DFT results

r2SCAN+U+rVV10 gives monoclinic GeW2O7 in C2 a maximum local magnetic moment of 0.84 μ_B, a saturation magnetisation μ_0M_s of 0.00 T and an energy of the lowest non-ferromagnetic order relative to the ferromagnetic state of -14 meV per magnetic atom.
r2SCAN+rVV10 predicts that orthorhombic YPdAs in Pnma has an incompressibility of 119 GPa.
r2SCAN+rVV10 predicts that trigonal MgGeBi2 in P3m1 has a theoretical density of 7.22 g/cm^3, a decomposition energy (negative if stable) of 137 meV atom⁻¹, an atomization energy per atom of 2.74 eV atom⁻¹ and a density of states at the Fermi energy of 0.36 per eV per atom.
r2SCAN meta-GGA predicts that orthorhombic Sc3MgSi in Cmce (remark: the magnetic order is undecided) has a maximum local magnetic moment of 0.38 μ_B, a saturation magnetisation μ_0M_s of 0.00 T, an absolute spin polarisation at the Fermi level of 0.00 % and an energy of the lowest non-ferromagnetic order relative to the ferromagnetic state of -1 meV per magnetic atom.
r2SCAN meta-GGA predicts that monoclinic Y2Sc3Ni3 in P21/c (remark: the magnetic order is undecided) has a magnetization M of 0.1 μB/atom.
r2SCAN+rVV10 predicts that orthorhombic GeTeS in Pmmn has a computed VBM–CBM gap of 0.0 eV.
r2SCAN meta-GGA gives monoclinic TlRuO4 in P2 a maximum local magnetic moment of 1.33 μ_B, a saturation magnetisation μ_0M_s of 0.07 T and an absolute spin polarisation at the Fermi level of 7 %.
r2SCAN meta-GGA predicts that BaGa2MoS6 in P1 (remark: the magnetic order is undecided) has a magnetization M of 0.0 μB/atom.